{"compound": "LuClI2", "space_group": "P21/m", "method": "PET-OMat-S+D3(BJ) (machine-learned potential)", "bulk modulus [GPa]": 16}
{"compound": "rhombohedral Mg₄Se₇O", "space_group": "No. 146", "method": "PBEsol", "bulk modulus [GPa]": 55}
{"compound": "cubic ScZrRuFe", "space_group": "No. 216", "method": "HSE06", "bulk modulus [GPa]": 162}
{"compound": "tetragonal Ti₅Ir", "space_group": "No. 123", "method": "PBEsol", "bulk modulus [GPa]": 142}
{"compound": "orthorhombic Ti₂VMoSi₄", "space_group": "No. 25", "method": "PBEsol", "bulk modulus [GPa]": 169}
{"compound": "NiCu2Sn", "space_group": "P4/mmm", "method": "PBEsol", "bulk modulus [GPa]": 152}
{"compound": "FeRhCoSi", "space_group": "F-43m", "method": "HISS", "remark": "doubtful: the cell is unstable against strain in DFT", "bulk modulus [GPa]": 218}
{"compound": "cubic HfRuFe₄", "space_group": "No. 216", "method": "PBEsol", "bulk modulus [GPa]": 175}
{"compound": "Cd4SSeTe2", "space_group": "Cm", "method": "PBEsol", "bulk modulus [GPa]": 47}
{"compound": "triclinic Mo₈NbW", "space_group": "No. 2", "method": "PET-OMat-S (machine-learned potential)", "bulk modulus [GPa]": 245}
{"compound": "BaCaSn", "space_group": "P4/nmm", "method": "PBEsol", "bulk modulus [GPa]": 29}
{"compound": "Ti4PtAg", "space_group": "Cmmm", "method": "HSE06", "remark": "doubtful: it relaxed to a cell whose proportions differ from the given one's by over 8%", "bulk modulus [GPa]": 152}
{"compound": "monoclinic Bi₃SbSSeTe₄", "space_group": "No. 8", "method": "SevenNet-0+D3(BJ) (machine-learned potential)", "bulk modulus [GPa]": 35}
{"compound": "LaPtP", "space_group": "P-6m2", "method": "PBEsol", "bulk modulus [GPa]": 125}
{"compound": "orthorhombic CuAuSn₈", "space_group": "No. 21", "method": "SevenNet-l3i5 (machine-learned potential)", "bulk modulus [GPa]": 48}
{"compound": "MgInP", "space_group": "P3m1", "method": "PBEsol", "bulk modulus [GPa]": 48}
{"compound": "CsYTe2", "space_group": "P63/mmc", "method": "PBEsol", "bulk modulus [GPa]": 29}
{"compound": "trigonal LaZrCo₂Ga₂", "space_group": "No. 164", "method": "MACE-MPA-0 (machine-learned potential)", "bulk modulus [GPa]": 77}
{"compound": "cubic Ca₂AlTaO₆", "space_group": "No. 225", "method": "SevenNet-0 (machine-learned potential)", "bulk modulus [GPa]": 177}
{"compound": "cubic Rb₄HCl₃", "space_group": "No. 221", "method": "PET-OMAD-S (machine-learned potential)", "bulk modulus [GPa]": 16}
{"compound": "tetragonal Ti₄PdAg₃", "space_group": "No. 123", "method": "MACE-MPA-0 (machine-learned potential)", "bulk modulus [GPa]": 123}
{"compound": "cooperite (PtS)", "method": "PBEsol", "bulk modulus [GPa]": 149}
{"compound": "orthorhombic Mg₄SnTe₅", "space_group": "No. 71", "method": "PET-OMAD-S (machine-learned potential)", "bulk modulus [GPa]": 47}
{"compound": "Ba2HfTaO6", "space_group": "P4/mmm", "method": "MACE-MPA-0 (machine-learned potential)", "bulk modulus [GPa]": 153}